At the HSE06 level, trigonal Al₂Tl₂SSe₃ [P3m1] ((0001) biaxial strain, ε = -3%) shows a calculated E_g (direct) of 1.255 eV.
At the PET-OMat-S (machine-learned potential) level, hexagonal ZrNiAs [P6₃/mmc] shows a C44 of 85.37 GPa, a Hill-averaged Poisson ratio of 0.289, a longitudinal wave velocity of the polycrystalline aggregate of 5.713 km/s, a polycrystalline transverse sound velocity of 3.111 km/s and a Θ_D (elastic) of 408.7 K.
According to r2SCAN, MgCdZn2TeS3 [Cm] has an ε(0) of 8.9.
According to HSE06, monoclinic Au₃CoNi₂O₆ [C2/m] (remark: not the ground state; doubtful: the cell and its end members may not have kept one structure) has an energy of mixing ΔE_mix (reference states: AuCoO₂ and AuNiO₂, both in space group R3̄m) of -13.50 meV per atom.